[PET-OMat-S (machine-learned potential)] GeSi4C5 (Cm), neutral Ge-on-C antisite (site 5 of 5), 30-atom cell, from the pure elements: ΔEf = 3.91 eV
[PET-MAD-S 1.6+D3(BJ) (machine-learned potential)] HgZnSSe (P3m1), neutral Zn vacancy (next to 3 S and 1 Se), 32-atom cell, from the pure elements: ΔEf = 3.37 eV
[SevenNet-l3i5 (machine-learned potential)] OsO2 (P42/mnm), neutral O vacancy, 24-atom cell, O-rich: ΔEf = 4.11 eV
[DFT-PBE] Li2TaNbO6 (R3), neutral Nb vacancy, 40-atom cell, from the pure elements: ΔEf = 17.04 eV
[DFT-r2SCAN] Co3NiSi8 (Pm-3m), neutral Si vacancy, 24-atom cell, from the pure elements: ΔEf = 2.53 eV
[vdW-DF-cx] Se6SnTaZr (P3m1), neutral Sn-on-Zr antisite defect, 36-site supercell, all Δμ = 0 relative to the elemental phases (remark: doubtful: it includes the strain energy of another functional's geometry): ΔEf = 3.74 eV
[DFT-PBEsol] CSi5 (P3m1), neutral missing Si atom (site 2 of 5), Si-rich environment, 24 atoms per supercell: ΔEf = 1.67 eV
[DFT-PBEsol] SnGe2Si3N8 (Pm), neutral N vacancy (site 1 of 8), 28-atom cell, from the pure elements: ΔEf = 3.63 eV
[PET-MAD-S 1.6 (machine-learned potential)] ordered GaP0.5As0.5 (R3m), neutral missing P atom (site 1 of 2), 32-site supercell, all Δμ = 0 relative to the elemental phases: ΔEf = 3.70 eV
[DFT-r2SCAN] GeLi2O6Te (R3), neutral Te-on-Li antisite defect (3-fold site), 40-site supercell, all Δμ = 0 relative to the elemental phases (remark: doubtful: it includes the strain energy of another functional's geometry): ΔEf = 6.41 eV
[vdW-DF-C09] IrSeTe (R3), neutral Te vacancy (site 1 of 2), 24-atom cell, from the pure elements (remark: doubtful: it includes the strain energy of another functional's geometry): ΔEf = 2.53 eV
[DFT-PBEsol] CoPt2Ni (P2/m), neutral Ni vacancy, 32-atom cell, from the pure elements: ΔEf = 1.40 eV